First-principles data

Ga5Al3Se5S3 (P3m1), at a pressure of 3 GPa; HSE06+D3(BJ); calculated smallest direct gap: 2.393 eV
La8Cu2Ag (C2/m), -0.8% biaxial strain parallel to (010); DFT (LDA); density of states within about 0.4 eV of the Fermi level: 1.175 states/eV per atom
CuInGa4Se8 (P-42m); DFT-HSE06; calculated smallest direct gap: 1.403 eV
IrNiPd4 (Amm2); DFT-r2SCAN; density of states within about 0.2 eV of the Fermi level: 1.020 states/eV per atom; spin polarisation near the Fermi level: -27.69 %; largest spin moment on one atom: 1.205 μB
BaSr2RuSb2O6 (P3m1), +2% biaxial strain parallel to (0001); OFR2; density of states within about 0.4 eV of the Fermi level: 0.350 states/eV per atom
MnTiCl6 (R-3), +2.25% [11-20]/[0001] shear strain; DFT-r2SCAN; largest spin moment on one atom: 4.475 μB; energy relative to the unstrained cell: 0.944 meV/atom; shear stress: 0.594 GPa
Zr3Se5Te (R3), -4.5% biaxial strain parallel to (0001); rev-vdW-DF2; volume: 24.3 Å³/atom
BaMg3Ge8O20 (Pm); DFT-r2SCAN; median energy of the optical transitions: 10.90 eV
ZnAl2Se4 (R-3m), +3% biaxial strain in the (0001) plane; HSE06+D3; strain normal to the (0001) plane: -1.576 %
ordered In0.5Ga0.5Se (P3m1); rev-vdW-DF2; volume: 27.3 Å³/atom
BaTeCl (C2/m); SevenNet-l3i5 (machine-learned potential) (remark: doubtful: it relaxed to a cell whose proportions differ from the given one's by over 8%); volume: 37.0 Å³/atom
MgZn2HgSe4 (Fmm2); DFT-r2SCAN; energy relative to the I-4 order: 6.716 meV/atom
Ge2H2Cl4 (P21/c); PBEsol+D3 (remark: doubtful); mean electron mass: 1.64 m_e
Ca2ScTaO6 (Fm-3m); WC; mean electron mass: 0.54 m_e
FeCu2Al4 (R3m); DFT-r2SCAN; energy of formation: -0.19 eV/atom
monoclinic CoGe; MS-PBEl; density of states within about 0.2 eV of the Fermi level: 0.474 states/eV per atom
Cs4CdZnGe2 (C2/m), +1.5% biaxial strain in the (001) plane; DFT-r2SCAN; volume: 40.9 Å³/atom
MgHg2Zn3Te6 (P3m1), (10-10)-plane biaxial strain: -3.6%, cell clamped out of plane; DFT-PBEsol; hole mass (harmonic mean over directions): 0.180 m_e; energy relative to the unstrained cell: 28.33 meV/atom; mean in-plane stress, positive in tension: -4.227 GPa
BeMg3S2Se2 (R3m), (10-10)-plane biaxial strain: -2.25%, cell clamped out of plane; rSCAN (remark: doubtful); mean electron mass: 0.42 m_e
Ti2NiZn5 (I4/mmm), +0.5% biaxial strain parallel to (110); DFT-HSE06; volume: 14.3 Å³/atom
Co2Pt (Cm); DFT-PBEsol; lattice constant a: 9.453 Å; lattice constant b: 2.627 Å; lattice constant c: 6.115 Å; density: 14.12 g/cm³; mean distance to the nearest neighbour: 2.521 Å; β of the conventional cell: 104.3 °
Rb2SiH6 (Fm-3m), -3% biaxial strain parallel to (111); DFT-PBEsol; volume: 13.5 Å³/atom
In2BiTe (P4/mmm); PET-OMat-S (machine-learned potential); elastic constant C44: 6.93 GPa; Poisson's ratio (Hill average): 0.329
β-Si3N4, -0.8% strain applied along the [0001] axis; DFT-PBEsol; static permittivity: 8.2; vs measured: unstrained Si3N4 (P63/m): static permittivity 7.9 (ceramic, hot-pressed, at 10 GHz)